First-principles data

Compound	Space group	System	Functional	CBM depth below vacuum [eV]
SrSbS2I	P21/m	(110) surface, 12.6 Å film	SOGGA	4.0
Li$_2$SrGeS$_4$ (100) surface	#121	6.5 Å thick layer	DFT (r2SCAN)	3.6
ordered Ba$_{0.5}$Sr$_{0.5}$Te (11$\bar{2}$0) surface	#160	11.7 Å thick layer	hybrid DFT (HSE06)	2.0
Ag2SiTe3	P21/c	(010) surface, 10.9 Å film	EV93	3.7